Calculated properties

| formula | case | functional | remark | frequency of the a-polarised soft phonon [cm⁻¹] | soft-mode frequency along the b axis [cm⁻¹] | soft phonon frequency for polarization along c [cm⁻¹] | fractional soft-mode contribution to ε$_{ion}$ along a | soft-mode dielectric strength normalised to the sum over all polar phonons (E ∥ b) | fractional soft-mode contribution to ε$_{ion}$ along c |
|---|---|---|---|---|---|---|---|---|---|
| perovskite SrHfO3 with 4 Ca for Sr in 8 formula units | one quasi-random cell, stress-free, space group Pm, pseudocubic axes a ≤ b ≤ c | DFT (LDA) | the same calculation in r2SCAN+rVV10 missed its lab check; the perovskite cell's tilts and polarity may come from its cation order | 124 | 190 | 249 | 0.11 | 0.12 | 0.20 |
| rock-salt MgO supercell with 4 of its 16 Mg atoms replaced by Be | one special quasirandom structure, (111) film biaxially strained by -2%, space group P1, pseudocubic a ≤ b ≤ c | r²SCAN+rVV10 | this method missed its lab check; for one orientation of the dopants; r2SCAN+rVV10 missed a lab check of how strain shifts anatase's soft mode | 423 | 423 | 437 | 0.06 | 0.17 | 0.17 |